gaseous [LuMe3]2 | PBE0-D3(BJ) | shortest Lu-C bond in the coordination sphere of the central atom 2.298 angstrom | upper end of the range of central Lu to ligand C distances 2.473 angstrom | q(Lu) of the central atom, IAO 1.29 e | net atomic charge of the central lutetium atom by Bader partitioning 2.00 e | spacing between the two central atoms 3.264 angstrom
gaseous LuMe3⁺, doublet, cation of: trimethyllutetium | ωB97X-D3(BJ) | min. Lu-C distance (centre to ligand) 2.214 angstrom | longest Lu(center)–C(ligand) distance 2.575 angstrom | narrowest C–Lu–C angle 101 ° | largest ∠C–Lu–C 103 °